Al₄Fe₅V (P4/mmm)
functional: r²SCAN
V-site V_zz: 2.38 ×10²¹ V/m²
η_Q(V): 0.00
magnitude of the V quadrupole coupling constant: 2.99 MHz
max. NQR freq. (V): 0.642 MHz

Co₃Sc₂Si (R-3m)
functional: r²SCAN
absorption cross section per particle volume (C_abs/V) for a small sphere immersed in water, 400 to 700 nm: 17 μm²/μm³
absorption cross section per particle volume (C_abs/V) for a small sphere immersed in water, 700 to 1350 nm: 4.3 μm²/μm³

ZnAgTl₂F₆ (I4/mmm)
functional: r²SCAN
energy above the convex hull: 48 meV/atom
cohesive energy per atom: 3.35 eV atom⁻¹
D_calc: 7.48 g/cm^3
ΔH_f (incl. SOC): -1.929 eV atom⁻¹

Zn₄Ca₃Ge₂ (C2/m)
functional: r²SCAN
hyperbolic bandwidth: 0.00 eV
interband ε_2 averaged over 800–2500 nm: 19

Tl₃CsPo₂ (Immm)
functional: r2SCAN+rVV10
computed smallest direct band-gap energy E_g,dir: 0.61 eV
computed band gap with SOC: 0.26 eV

VNa₂KBr₆ (R3)
functional: r2SCAN+U+rVV10
net spin moment: 0.20 μ_B/atom

PtRh₆Ru (P4/mmm)
functional: r²SCAN
n(Ru 4d) per atom summed over filled states: 7.1
occupied Ru 4d band center relative to the Fermi level: -3.13 eV
n(Rh 4d) per atom summed over filled states: 8.1
occupied Rh 4d band center relative to the Fermi level: -3.12 eV
n(Pt 5d) per atom summed over filled states: 8.8
occupied Pt 5d band center relative to the Fermi level: -3.83 eV

Al₂Pt (Pnma)
functional: r²SCAN
ε_1 at 633 nm: -0.75
ε″(633 nm): 15

Ti2IBr3 (Pmn21)
functional: r2SCAN+U+rVV10 shifted to the HSE06 gap
computed onset–gap separation (E_onset − E_gap): 0.18 eV
E_onset (direct absorption, α = 10/μm): 3.78 eV
coefficient of direct absorption for 589 nm light: 0.00 per μm
ideal solar cell efficiency for a 0.5 μm thick absorber with direct absorption only: 6.1 %

C₁₄H₈Cl₂N₄ (P2₁/c)
functional: r2SCAN+rVV10
n(Cl 3p) per atom summed over filled states: 5.0
occupied Cl 3p band center relative to the valence band maximum: -3.29 eV

RhZr₂Ge₂ (P4/mbm)
functional: r²SCAN
n(Ge 4p) per atom summed over filled states: 2.9
occupied Ge 4p band center relative to the Fermi level: -3.80 eV

K2Mg2(SO4)3 (P213)
functional: r²SCAN
r2SCAN band gap without spin-orbit coupling: 6.54 eV